formula  space group  case  functional  result  expt.
3C-aluminium nitride  -  uniaxial strain ε = +3% along [001]  r2SCAN  ρ_calc 3.237 g/cm3; avg. NN distance r_NN 1.898 Å; minimum first-shell coordination distance d_min of Al 1.898 Å; maximum first-shell bond length around aluminum 1.898 Å; average transverse strain -0.977 %  unstrained AlN (wurtzite, P63mc): density 3.26 g/cm³ (300 K)
Al6As4GaSb3  R3m  -  r2SCAN  ρ_calc 4.154 g/cm3; avg. NN distance r_NN 2.512 Å; length of lattice vector a 4.167 Å; length of lattice vector c 71.53 Å; mean distance between the antimony site and the 4 closest atoms 2.617 Å  -
ordered GaP0.5Sb0.5  I-42d  -  r2SCAN  ρ_calc 5.027 g/cm3; avg. NN distance r_NN 2.446 Å; length of lattice vector a 5.795 Å; length of lattice vector c 11.49 Å; mean distance between the gallium site and the 4 closest atoms 2.509 Å  -
Ag2Au2CsP2Rb  C2  -  r2SCAN  ρ_calc 5.739 g/cm3; avg. NN distance r_NN 2.691 Å; length of lattice vector a 8.427 Å; cell parameter along the b axis 8.297 Å; length of lattice vector c 8.288 Å; ∠(a, c) of the conventional cell 117.3 degrees  -